Simulation summary

Q: What does r2SCAN give for CaCo3Ga2 (P6/mmm)?
A: The magnetic moment is 0.00 μB/atom.